Calculated properties

Task: estimate the r2SCAN+rVV10//rev-vdW-DF2 result for the reaction MoH2Cp2* + H* → MoHCp2* + H2* on Mo(110) precovered with 11.4 H per nm² (1.75 nm² surface supercell) (remark: the same calculation in rev-vdW-DF2 missed its lab check on clean surfaces' barriers; an adsorbed state may be short-lived; the barrier may be far too high, as the path may not begin at the reactant's lowest pose).
Answer: activation energy relative to the separately adsorbed reactants 3.37 eV

Task: estimate the RPBE//rev-vdW-DF2 result for Me-amd* + NH3* → HMe-amd* + NH2* on the Ru(10-15) surface (HMe-amd: N,N'-dimethylacetamidine, Me-amd: N,N'-dimethylacetamidinate).
Answer: activation energy relative to the separately adsorbed reactants 1.01 eV